DFT results

BaGaGeH in P3m1, (11-20) surface | r2SCAN+rVV10 | surface energy per unit area: 0.86 J/m²
LiRhIn$_2$ (331) surface in Fm-3m, cubic | r2SCAN+rVV10 | surface energy per unit area: 1.19 J/m²
CaIr2Si2 in I4/mmm, (001) surface | r2SCAN+rVV10 | surface energy per unit area: 1.56 J/m²
Ba$_2$AuO$_2$Br (10-14) surface in R-3m, rhombohedral | r2SCAN+rVV10 | surface energy per unit area: 0.49 J/m²
RuSi$_{31}$ (321) surface in I-43m, cubic | r2SCAN (remark: may be polar) | surface energy per unit area: 1.60 J/m²
LiPtIn$_2$ (111) surface in Fm-3m, cubic | r2SCAN | surface energy per unit area: 0.77 J/m²
monoclinic gallia (100) surface | r2SCAN | surface energy per unit area: 0.67 J/m²
inverse perovskite Ba3PbO in Pm-3m, (110) surface, another cut | r2SCAN+rVV10 | surface energy per unit area: 0.95 J/m²